Computed values

compound	case	method	Ge-O distance at the transition state (a bond that the reaction forms) [Å]	Ge-H distance at the transition state (a bond that the reaction forms) [Å]	oxygen–hydrogen separation in the transition state for the bond that breaks [Å]	scissile Ge–Ge bond length in the transition-state geometry [Å]	lower limit of the transition-state imaginary vibrational frequency [cm-1]
Ge(110), with one F on each top Ge atom	etch step (*Ge)(*GeF)GeF2 + H2O(g) → (*Ge)GeF2(OH) + *GeHF (H2O breaking the Ge-Ge chain bond; once the site has reacted with 1 F2), 1.36 nm² cell	r2SCAN+rVV10	1.81	1.72	1.31	3.76	918